DFT results

crystal  symmetry  system  method  computed smallest valence-to-conduction band gap at the same k-point [eV]  lab value
KAgF2  R-3m  -  HSE06  5.276  -
CdZnS2  R3m  -  vdW-DF-C09  1.363  -
germanium dioxide (GeO2)  I4/m  -  r2SCAN  3.805  GeO2 (rutile, P42/mnm): band gap = 4.68 eV
Cd2HgZnTe4  P3m1  +4.5% shear strain between [0001] and [11-20]  r2SCAN  0.566  -